Computed values

NbRh2 in Cmmm was studied in DFT-r2SCAN, where its mean Bader charge (Nb) equals 1.36 e and its mean Bader charge (Rh) equals -0.68 e.
Within r2SCAN+rVV10, CsTl2AgI4 in Cmcm is found to have a mean Bader charge (Cs) of 0.83 e, a mean Bader charge (Tl) of 0.59 e, a mean Bader charge (Ag) of 0.32 e and a mean Bader charge (I) of -0.58 e.
Within DFT-r2SCAN, ErPt3 in Pm-3m is found to have a mean Bader charge (Er) of 1.72 e and a mean Bader charge (Pt) of -0.57 e.
RbCuAu2S2 in C2/m was studied in r2SCAN+rVV10, where its mean Bader charge (Rb) equals 0.84 e, its mean Bader charge (Cu) equals 0.42 e, its mean Bader charge (Au) equals -0.03 e and its mean Bader charge (S) equals -0.60 e.
NaPmTe2 in R-3m was studied in r2SCAN+rVV10, where its mean Bader charge (Na) equals 0.86 e, its mean Bader charge (Pm) equals 1.77 e and its mean Bader charge (Te) equals -1.31 e.
Within DFT-r2SCAN, Ba3Mg3In8 in Immm is found to have a mean Bader charge (Ba) of 1.16 e, a mean Bader charge (Mg) of 0.97 e and a mean Bader charge (In) of -0.80 e.
Cs3Np2Cl9 in R-3c was studied in r2SCAN+U, where its mean Bader charge (Cs) equals 0.90 e, its mean Bader charge (Np) equals 2.07 e and its mean Bader charge (Cl) equals -0.76 e.
Within r2SCAN+rVV10, rock salt lutetium monotelluride in Fm-3m is found to have a mean Bader charge (Lu) of 1.58 e and a mean Bader charge (Te) of -1.58 e.